Simulation summary

- C5H8N4O4 (Cc): optB88-vdW electron effective mass m* 4.51 m₀
- magnesium aluminum selenide Mg2Al2Se5 (P-3m1), [1-100]–[0001] shear strain: +3%: HSE06+D3 electron effective mass m* 0.20 m₀
- C6H16Al2Cl4N2 (P-1), at 1 GPa: GLLB-SC electron effective mass m* 0.95 m₀
- ZnCdGe2P2As2 (C2), [010]–[100] shear strain: +3%: PBEsol electron effective mass m* 0.04 m₀
- PbZn3Se2Te2 (Pmm2): TASK electron effective mass m* 0.33 m₀
- lead magnesium zinc selenide PbMgZnSe3 (P3m1): GLLB-SC electron effective mass m* 0.66 m₀
- LiH3NI (P21): rev-vdW-DF2 electron effective mass m* 0.38 m₀
- C11H7N (P21), (001)-plane biaxial strain: +2.25%, cell clamped out of plane: rVV10 electron effective mass m* 3.41 m₀
- barium lead hafnium oxide BaPb2Hf3O9 (Cmmm): PBEsol electron effective mass m* 0.55 m₀
- calcium molybdenum oxide Ca2MoO5 (C2): r2SCAN electron effective mass m* 3.39 m₀
- W3Se3S2Te (Cm): r2SCAN+rVV10 electron effective mass m* 0.59 m₀
- carbon diselenide (Pa-3): HSEsol electron effective mass m* 1.57 m₀
- Ca2TeF2 (P-3m1), (11-20)-plane biaxial strain: -1.5%, cell clamped out of plane: PBEsol electron effective mass m* 0.55 m₀
- C5Cl3MnO5Sn (P21/c): r2SCAN electron effective mass m* 1.90 m₀
- zinc sulfide (P3m1), -2% equibiaxial strain in (10-10): PBEsol electron effective mass m* 0.17 m₀ [lab value: unstrained ZnS (phase not stated): electron mass = 0.28 m_e (at Γ)]
- Ca3GeO5 (P-43m), -1% equibiaxial strain in (001): PBEsol electron effective mass m* 0.42 m₀
- C3H9ClSn (P21/m): mBJ (remark: doubtful) electron effective mass m* 1.12 m₀
- indium gallium aluminum nitride InGaAl5N7 (R3m): r2SCAN electron effective mass m* 0.37 m₀
- Zn6S5Te (R3): r2SCAN electron effective mass m* 0.19 m₀
- cadmium tin phosphide chalcopyrite, +2% equibiaxial strain in (100): r2SCAN electron effective mass m* 0.06 m₀ [lab value: unstrained CdSnP2 (I-42d): electron mass = 0.035 m_e (density-of-states)]
- C3H9In (P42/n), at 4.5 GPa: LDA electron effective mass m* 0.82 m₀
- C8H6S2 (P21/c), +0.75% strain applied along the [001] axis: SCAN electron effective mass m* 2.87 m₀
- C6H8B2O4 (P-1): HSE06+D3 electron effective mass m* 1.67 m₀
- ZnBAsO5 (P3121): r2SCAN electron effective mass m* 0.35 m₀
- barium bismuth oxide Ba2Bi2O5 (P21/c), at a pressure of 4.5 GPa: PBEsol electron effective mass m* 0.54 m₀
- nickel cobalt hafnium oxide NiCo2HfO6 (R3): HSE06 electron effective mass m* 1.36 m₀
- Ga3Al2P4As (R3m): LAK electron effective mass m* 0.39 m₀
- n-butane (C4H10), at a pressure of 3 GPa: GLLB-SC (remark: doubtful) electron effective mass m* 1.71 m₀
- hexagonal cadmium selenide, +1.2% strain applied along the [1-100] axis: OFR2 electron effective mass m* 0.08 m₀ [lab value: unstrained CdSe (wurtzite, P63mc): electron mass = 0.13 m_e (300 K)]
- cesium palladium fluoride Cs2PdF6 (Fm-3m): r2SCAN electron effective mass m* 3.28 m₀
- Co2Ti3O8 (C2/m): r2SCAN (remark: doubtful) electron effective mass m* 2.22 m₀
- BaCF (C2/m), [100]–[010] shear strain: +1.5%: HSE06 (remark: doubtful) electron effective mass m* 0.86 m₀